DFT results

Calculations on AlAu2CuTe4 (Aem2, no. 39) with PET-OMat-S (machine-learned potential) yield a speed of sound (shear waves, polycrystal) of 1.233 km/s and a Debye temperature (elastic) of 134.9 K.
With r2SCAN+D3(BJ), we obtain for CsNa2P (Pmmn, no. 59) a calculated VBM–CBM gap of 0.7 eV.
Calculations on CZr2 (P-3m1, no. 164) with WC yield a mean density of states in a window of roughly ±0.2 eV centred on EF of 0.725 states/eV per atom and an average band velocity magnitude at EF of 2.866 10⁵ m/s.
With DFT-PBEsol, we obtain for MgPbSnTe3 (P3m1) a ΔHf of -0.5 eV per atom.